Q: What does PBEsol give for LaMg3Zn2 in P6/mmm, no. 191?
A: The net magnetization is 0.0 Bohr magnetons per atom.

Task: estimate the r2SCAN+rVV10 result for Mn2SnS3 in P-3m1, no. 164.
Answer: net magnetization 0.0 Bohr magnetons per atom

Task: estimate the vdW-DF-cx result for YScS2I2 in Pmm2.
Answer: net magnetization 0.0 Bohr magnetons per atom

Task: estimate the HSE06 result for paratellurite (TeO2).
Answer: net magnetization 0.0 Bohr magnetons per atom

Task: estimate the r²SCAN result for KNb5O13 in Pbcm.
Answer: net magnetization 0.0 Bohr magnetons per atom

Q: What does r2SCAN+rVV10 give for KMn4SbSe3 in I4mm, no. 107?
A: The net magnetization is 0.0 Bohr magnetons per atom.

Q: What does r2SCAN+rVV10 give for Ca2InTe2I3 in P3m1, no. 156?
A: The net magnetization is 0.0 Bohr magnetons per atom.

Q: What does r²SCAN give for Ti3RhN in P4/mmm, no. 123?
A: The net magnetization is 0.0 Bohr magnetons per atom.

Q: What does r2SCAN+rVV10 give for YCI in C2/m, no. 12?
A: The net magnetization is 0.0 Bohr magnetons per atom.

Task: estimate the vdW-DF-cx result for Na2InBr3 in Immm, no. 71.
Answer: net magnetization 0.0 Bohr magnetons per atom

Q: What does r²SCAN give for L11 PtAg in R-3m?
A: The net magnetization is 0.0 Bohr magnetons per atom.

Q: What does r²SCAN give for AgGaTe2 in I-42d, no. 122?
A: The net magnetization is 0.0 Bohr magnetons per atom.

Task: estimate the r²SCAN result for SrVO2(PO4) in P21/c, no. 14.
Answer: net magnetization 0.0 Bohr magnetons per atom

Q: What does r²SCAN give for PaPtP in I41md, no. 109?
A: The net magnetization is 0.0 Bohr magnetons per atom.

Q: What does r2SCAN+D4 give for GeClF in P21/c, no. 14?
A: The net magnetization is 0.0 Bohr magnetons per atom.

Task: estimate the r2SCAN+rVV10 result for KScCl3 in P63/mmc, no. 194.
Answer: net magnetization 0.0 Bohr magnetons per atom

Q: What does r2SCAN+rVV10 give for Li2ZrCl6 in P-31m, no. 162?
A: The net magnetization is 0.0 Bohr magnetons per atom.

Task: estimate the r²SCAN result for BaAuGa in P63/mmc, no. 194.
Answer: net magnetization 0.1 Bohr magnetons per atom

Task: estimate the r2SCAN+rVV10 result for Z-phase CrNbN.
Answer: net magnetization 0.0 Bohr magnetons per atom

Task: estimate the PBEsol result for LiBeP in P63mc, no. 186.
Answer: net magnetization 0.0 Bohr magnetons per atom

Task: estimate the r2SCAN+rVV10 result for MnGe3Se4 in R3m.
Answer: net magnetization 0.0 Bohr magnetons per atom

Task: estimate the r2SCAN+rVV10 result for RbInO2 in P63/mmc.
Answer: net magnetization 0.0 Bohr magnetons per atom

Task: estimate the r²SCAN result for Mn2AuHg in Fm-3m, no. 225.
Answer: net magnetization 0.0 Bohr magnetons per atom

Task: estimate the r²SCAN result for Ca3Zn2 in P4/mbm, no. 127.
Answer: net magnetization 0.0 Bohr magnetons per atom